| Crystal | Space group | System | Method | Remark | Result |
|---|---|---|---|---|---|
| monoclinic PtTa2S6 | C2/m, #12 | - | vdW-DF-cx | - | near-Fermi-level density of states (DOS, window half-width ≈ 0.4 eV) 0.131 states/eV per atom |
| tetragonal Ba2S | P4/nmm, #129 | neutral N at an interstitial site, 24-atom supercell | N12 | - | near-Fermi-level density of states (DOS, window half-width ≈ 0.4 eV) 0.757 states/eV per atom |
| orthorhombic BaMg4Pd | Pmma, #51 | neutral antisite Mg on the Pd sublattice, 24-atom supercell | PBEsol | - | near-Fermi-level density of states (DOS, window half-width ≈ 0.4 eV) 0.605 states/eV per atom |
| hexagonal LaHfGe3 | P63/mmc, #194 | neutral missing La atom, 30-atom supercell | PBEsol | - | near-Fermi-level density of states (DOS, window half-width ≈ 0.4 eV) 0.441 states/eV per atom |
| PbPdO2 | Imma | - | r²SCAN+rVV10 | - | near-Fermi-level density of states (DOS, window half-width ≈ 0.4 eV) 0.071 states/eV per atom |
| orthorhombic Al4NPAs2 | Pmm2, #25 | N-site S, substituted fraction x = 1/4 | HSE03 | - | near-Fermi-level density of states (DOS, window half-width ≈ 0.4 eV) 0.084 states/eV per atom |
| orthorhombic ordered In0.5Ga0.5Sb | C222, #21 | In-site Zn (site 2 of 2), substituted fraction x = 1/9 | r²SCAN+SOC | doubtful: the cells may differ in a second way, such as a distortion that only some of them made, so their differences needn't come from the stated change | near-Fermi-level density of states (DOS, window half-width ≈ 0.4 eV) 0.396 states/eV per atom |
| monoclinic SrAuSbSe3 | P21/m, #11 | neutral missing Sb atom, 24-atom supercell | SOGGA | - | near-Fermi-level density of states (DOS, window half-width ≈ 0.4 eV) 0.352 states/eV per atom |
| Ti5Nb5Mo2 | C2/m | V substituting for Nb (next to 2 Mo, 4 Nb and 8 Ti), 6.67% V | r2SCAN | - | near-Fermi-level density of states (DOS, window half-width ≈ 0.4 eV) 1.351 states/eV per atom |
| rhombohedral Sc8As3PSe4 | R-3m, #166 | Se-site B (site 1 of 2), substituted fraction x = 1/8 | r²SCAN+SOC | - | near-Fermi-level density of states (DOS, window half-width ≈ 0.4 eV) 0.308 states/eV per atom |
| rhombohedral PbRu2TiO6 | R3, #146 | Pb-site Ga, substituted fraction x = 1/4 | r2SCAN | - | near-Fermi-level density of states (DOS, window half-width ≈ 0.4 eV) 0.363 states/eV per atom; spin polarisation near the Fermi level -59.15 %; net μ_spin per cell 7 Bohr magnetons; maximum spin magnetic moment on a single atom 0.677 Bohr magnetons |
| Zr5Pb3P | P63/mcm | - | LDA | - | near-Fermi-level density of states (DOS, window half-width ≈ 0.4 eV) 0.563 states/eV per atom |
| rhombohedral Hf2Ta3V2C7 | R3m, #160 | - | r2SCAN | - | near-Fermi-level density of states (DOS, window half-width ≈ 0.4 eV) 0.339 states/eV per atom |
| Mg4NiCu | P4/mcc | - | r2SCAN | - | near-Fermi-level density of states (DOS, window half-width ≈ 0.4 eV) 0.377 states/eV per atom |
| tetragonal Ta3Ru | P4/mmm, #123 | Ru-site Ag, substituted fraction x = 1/8 | r2SCAN | - | near-Fermi-level density of states (DOS, window half-width ≈ 0.4 eV) 0.551 states/eV per atom |
| BaAuIn2Si | I4mm | neutral Si vacancy, 25-atom cell | HSE06 | - | near-Fermi-level density of states (DOS, window half-width ≈ 0.4 eV) 0.350 states/eV per atom |